Computed values

- CsBaTa2S6 in P2_1/m, No. 11: r²SCAN magnetic moment 0.00 μ_B/atom
- Cs5CuSe3 in P6_3/mmc, No. 194: GGA-PBE magnetic moment 0.00 μ_B/atom
- Na6UMg2P in Pmmn, No. 59: r²SCAN (remark: the magnetic order is undecided) magnetic moment 0.30 μ_B/atom
- CaPb2WO6 in Pc, No. 7: r²SCAN magnetic moment 0.00 μ_B/atom
- YbFe2Si2 in I4/mmm, No. 139: r²SCAN magnetic moment 0.87 μ_B/atom
- Ca5(BO3)3F in Cm: GGA-PBE magnetic moment 0.00 μ_B/atom
- La5Re2N9 in I4/mmm, No. 139: r²SCAN magnetic moment 0.00 μ_B/atom
- MgO3(O2) in Pmm2, No. 25: r²SCAN magnetic moment 0.00 μ_B/atom
- ordered MgTe0.5S0.5 in P4_12_12, No. 92: GGA-PBE magnetic moment 0.00 μ_B/atom
- Ra2BaPoO6 in C2/m, No. 12: HSE06 magnetic moment 0.00 μ_B/atom
- Rh3Te8 in R-3, No. 148: r²SCAN magnetic moment 0.00 μ_B/atom
- Ti3Co in Pm-3n, No. 223: GGA-PBE magnetic moment 0.00 μ_B/atom
- TbHoAl4 in F-43m, No. 216: r²SCAN (remark: 4f moments left out) magnetic moment 0.00 μ_B/atom
- YMnIn in P-62m, No. 189: r²SCAN magnetic moment 0.53 μ_B/atom
- Cs2K2OI2 in I4/mmm, No. 139: r2SCAN+rVV10 magnetic moment 0.00 μ_B/atom
- Ca2VO4 in I4_1/amd, No. 141: r2SCAN+U (remark: the magnetic order is undecided) magnetic moment 0.14 μ_B/atom